Calculated properties

formula & case & theory & remark & desorption energy [eV] \\
\hline
β2(2×4) InAs (001) slab with an otherwise bare surface & reaction H* → H(g) (desorption of a radical) at a surface In atom at the trench's edge, with a bare neighbouring As atom, 2.96 nm² surface cell & HSE06-D3(BJ)//r2SCAN+rVV10 & not checked against measurements & 1.53 \\